DFT results

Formula; Symmetry; Functional; Result; measured
ScNiRh4Ga2; P4/mmm; r²SCAN; "second-order elastic constant C11 328 GPa; second-order elastic constant C12 115 GPa; second-order elastic constant C13 151 GPa; second-order elastic constant C33 296 GPa; second-order elastic constant C44 91.0 GPa; second-order elastic constant C66 74.6 GPa"; -
tetragonal AcBi2O4Br; P4/mmm; r²SCAN; calculated E_gap 1.5 eV; -
rhombohedral ordered Hf0.75Zr0.25Rh; R-3m; r²SCAN; average interband ε₂ between 800 and 2500 nm 51; -
orthorhombic Sc2Pd5Ag; Pbam; r²SCAN; "avg. Bader vol. (Sc) 10.0 Å3; avg. Bader vol. (Pd) 18.1 Å3; avg. Bader vol. (Ag) 17.2 Å3"; -
SrMn2(PO4)2; P-1; r²SCAN+U; bulk modulus B 84 GPa; -
tetragonal CaRu2GeP; I4mm; r²SCAN; "ratio of absorption cross-section to particle volume for a small sphere suspended in water at wavelengths of 400 to 700 nm 15 μm²/μm³; ratio of absorption cross-section to particle volume for a small sphere suspended in water at wavelengths of 700 to 1350 nm 8.0 μm²/μm³"; -
LaNiAgGe2; I-4m2; r²SCAN; "ratio of absorption cross-section to particle volume for a small sphere suspended in water at wavelengths of 400 to 700 nm 17 μm²/μm³; ratio of absorption cross-section to particle volume for a small sphere suspended in water at wavelengths of 700 to 1350 nm 8.7 μm²/μm³"; -
C4H6N4; C2/c; r²SCAN+rVV10; "density-of-states mass of conduction electrons 5.8 m0; 300 K effective density of conduction-band states N_C 3.5e+20 cm⁻³; energy difference between the first and second conduction bands 0.00 eV; hole mass 4.2 m0; hole density-of-states effective mass 5.1 m0; effective density of states in the valence band at room temperature 2.9e+20 cm⁻³"; -
tetragonal LaScPt2Al; I-4m2; r²SCAN; "Re ε_r at 633 nm wavelength -2.5; imaginary part of the relative permittivity at 633 nm 14"; -
orthorhombic La2CoO4; Cmce; r²SCAN+U; "density-of-states mass of conduction electrons 1.6 m0; 300 K effective density of conduction-band states N_C 4.9e+19 cm⁻³; energy separation to the next conduction band of the same spin 0.25 eV; hole mass 2.4 m0; hole density-of-states effective mass 5.0 m0; effective density of states in the valence band at room temperature 2.8e+20 cm⁻³"; -
triclinic Ag3Zn3Ga; P-1; r²SCAN; E_form 0.0 eV/atom; -
Li2W2O7; P-1; r²SCAN; E(VB) − E(VB−1) 0.01 eV; -
monoclinic Sr3GaSb3; P21/c; r²SCAN+rVV10; bulk modulus B 39 GPa; bulk modulus = 39.4 GPa (speed of sound)
orthorhombic Mg3MnO4; Cmmm; r²SCAN+U shifted to the HSE06 gap; "static refractive index n(0) 1.79; electronic dielectric constant 3.21; index of refraction at 589 nm 1.82; optical birefringence (λ → ∞) 0.004; optical anisotropy Δn (589 nm) 0.005; constringence 47"; -
Rb3HSe2O8; C2/m; r²SCAN shifted to the HSE06 gap; "index of refraction at 589 nm almost perpendicular to the ab-plane 1.59; n_b(589 nm) 1.62; RI at 589 nm (vibration direction 4° from a) 1.65"; -
Mn2Ni5Sn; Pbam; r²SCAN; "mean atoms-in-molecules (AIM) charge on Mn 0.66 e; mean atoms-in-molecules (AIM) charge on Ni -0.31 e; mean atoms-in-molecules (AIM) charge on Sn 0.23 e"; -
ErNiB4; Pbam; r²SCAN; "second-order elastic constant C11 491 GPa; second-order elastic constant C12 113 GPa; second-order elastic constant C13 81.4 GPa; second-order elastic constant C22 499 GPa; second-order elastic constant C23 85.5 GPa; second-order elastic constant C33 367 GPa"; -
Y3BiP2; P-3m1; r²SCAN+rVV10; "mean atoms-in-molecules (AIM) charge on Y 1.79 e; mean atoms-in-molecules (AIM) charge on Bi -1.52 e; mean atoms-in-molecules (AIM) charge on P -1.92 e"; -
monoclinic Ir2Al9; P21/c; r²SCAN; "second-order elastic constant C44 90.6 GPa; second-order elastic constant C55 66.3 GPa; second-order elastic constant C66 80.0 GPa; second-order elastic constant C15 -20.8 GPa; second-order elastic constant C25 5.2 GPa; second-order elastic constant C35 -14.5 GPa"; -
Nb3B4; Immm; r²SCAN; E_form -0.8 eV/atom; -
Ru6ZnSi5; Immm; r²SCAN; "optical reflectivity R at 450 nm 42 %; optical reflectivity R at 550 nm 38 %; optical reflectivity R at 633 nm 32 %; optical reflectivity R at 650 nm 30 %"; -
trigonal SrYNi2P2; P-3m1; r²SCAN; "NN Ni–P separation 2.25 angstrom; NN Y–Ni separation 2.95 angstrom; NN Sr–P separation 3.18 angstrom"; -
tetragonal GdYZn2As2O2; P4mm; r²SCAN; "gadolinium 5d occupation number per atom 1.4; mean energy of the filled gadolinium 5d states measured from the valence band edge -4.48 eV; gadolinium 4f occupation number per atom 7.1; mean energy of the filled gadolinium 4f states measured from the valence band edge -4.91 eV; yttrium 4d occupation number per atom 1.3; mean energy of the filled yttrium 4d states measured from the valence band edge -4.51 eV"; -
monoclinic PbCdI4; C2/m; r²SCAN+rVV10; mean energy of the filled iodine 5p states measured from the valence band edge -1.74 eV; -